Simulation summary

r2SCAN molecular dynamics run on Si(100)-(2×1), with one H on each dimer atom, then modified (H replaced by F: 0.8 per nm²), recoil ejection of SiF from the surface, kick along the outward normal to the group SiF as a whole, which has 3 Si-Si bonds to the surface and whose Si lies 1.51 Å below the highest atom, 1.18 nm² cell at 0 K, one trajectory after a recoil of 8.685 eV finished: force pulling the SiF back (at 103.3 fs) = 0.92 eV/Å, force pulling the SiF back (at 131.8 fs) = 0.49 eV/Å